Simulation summary

CaLa₂Sb₂ (No. 139) by r²SCAN+rVV10 => ρ_calc 4.81 g/cc, energy above the convex hull of competing phases 168 meV per atom, cohesive energy 4.36 eV atom⁻¹, density of states at the Fermi level 0.75 per eV per atom
ScNiBC (No. 129), wavelength: 633, thickness: 10 by PBEsol, from the optical spectrum => ω_p,intra 3.06 eV
RuGa₁₂ (No. 229) by DFT-r2SCAN => total magnetic moment per atom 0.00 μB per atom
indium titanate (No. 62) by DFT-HSE06 => theoretical E_g (direct) 3.71 eV, theoretical band-gap energy (incl. SOC) 3.69 eV
NaEr4Ge4 (Pnma) by r²SCAN, harmonic => RMS displacement of Ge along one axis at 298 K (r2SCAN) 0.086 Å
LuAsO4 (I41/amd), temperature: 300 by DFT-PBEsol => largest eigenvalue of the κ_l tensor at 300 K (Peierls–Boltzmann equation, DFT-PBEsol) 11.13 W/m·K, PBEsol-BTE mean phonon thermal conductivity at 300 K neglecting phonon-isotope scattering 9.52 W/m·K, four-phonon scattering fraction for heat-carrying phonons at 300 K (BTE, PBEsol) 5.1 %, MFP above which phonons contribute half of κ_L at 300 K from the Boltzmann transport equation with PBEsol 45.4 nm, a-axis lattice thermal conductivity at 300 K (BTE, PBEsol) 8.70 W/m·K, BTE-calculated LTC parallel to the b axis at 300 K using the PBEsol functional 8.70 W/m·K
NdFe₂P₂ (No. 139) by DFT-r2SCAN => shear modulus G 55 GPa, E-modulus 139 GPa
CuHgInTe3 (C2221), temperature: 300, mass of: Hg, mass: 89.2 by Boltzmann equation in r²SCAN, with Hg's mass set to 89.2 => average phonon linewidth-to-frequency ratio at 300 K from the r2SCAN Boltzmann transport equation with the mass of one element modified 2.83 %, wave-like tunneling fraction of the lattice thermal conductivity at 300 K from the Boltzmann transport equation in r2SCAN with the mass of one element altered 5.95 %, 4-phonon to total scattering rate ratio τ_4ph⁻¹/τ_tot⁻¹ for heat-carrying modes with one element's mass rescaled (phonon BTE, r2SCAN, 300 K) 25.3 %, mean free path above which phonons carry half of the heat at 300 K (Boltzmann transport equation, r²SCAN, altered mass for one element) 65.4 nm
Mn₃Co₄Si (No. 166) by DFT-r2SCAN => hyperbolic bandwidth 0.00 eV, C* (CIE L*C*h) 8, CIE 1976 lightness (L*) 75, colour coordinate a* -4, b* -7, lowest plasma energy ħω_p over all polarisations 2.45 eV
La₂RhCu (No. 11) by DFT-r2SCAN => E_f -0.49 eV atom⁻¹
Mn₃Sn₂ (No. 62), (201) facet by DFT-r2SCAN => electron work function 4.29 eV
scandium disilicate (No. 14) by DFT-r2SCAN => theoretical bandgap 5.21 eV
Sc3TeI7 (P3m1) by DD-r²SCANH with spin-orbit coupling => theoretical bandgap 2.63 eV
CrMnB₂ (No. 38) by r²SCAN+DMFT at 600 K with a fixed double counting => resistivity change with the assumed scattering rate scaled by 0.1 35 %, paramagnetic DMFT electronic thermal conductivity at 600 K 22.3 W/m·K
A-site-ordered perovskite SrCu₃Sn₄O₁₂ by r²SCAN+U+rVV10 => max. atomic moment 0.70 Bohr magnetons, magnetization 0.15 T, energy gain of the FM state over the most stable alternative spin configuration 1 meV per magnetic atom
Ba₂CdTe₃ (No. 62) by r²SCAN+rVV10 => K_0 33 GPa
VMoAs2 (Pmc21) by DFT-r2SCAN => max. atomic moment 1.31 Bohr magnetons, magnetization 0.00 T, absolute value of the spin polarization at E_F 0.00 %, energy gain of the FM state over the most stable alternative spin configuration -32 meV per magnetic atom
NbVInC (No. 186) by DFT-r2SCAN => cell volume per atom 14.6 Å^3/atom
K2NiO2 (I4/mmm), temperature: 300, grain: 1 by Boltzmann equation in r²SCAN+U => mean relative phonon linewidth at 300 K (BTE, r2SCAN+U) 3.87 %, coherence fraction κ_C/κ_L at 300 K (r2SCAN+U, BTE) 4.99 %
ScZrAs₂ (No. 141) by phonons alone in r²SCAN, at 300 K => r2SCAN electron mean free path at 300 K, including any spin-orbit correction 6.1 nm, intrinsic (phonon-limited) resistivity ρ at 300 K 27.55 μΩ cm
SrIrO₄ (No. 15) by DFT-r2SCAN (remark: without LO-TO splitting) => maximum zone-center phonon frequency (no LO-TO splitting) 779 cm^-1
Mg₂Zr₅O₁₂ (No. 2) by r²SCAN+rVV10 => ρ_calc 5.24 g/cc, energy above the convex hull of competing phases 49 meV per atom, cohesive energy 7.15 eV atom⁻¹
potassium stannate (No. 62) by DFT-r2SCAN => theoretical bandgap 2.91 eV
Cu₂MgGeTe₄ (No. 121) by DFT-r2SCAN => ρ_calc 5.36 g/cc, energy above the convex hull of competing phases 27 meV per atom, cohesive energy 3.14 eV atom⁻¹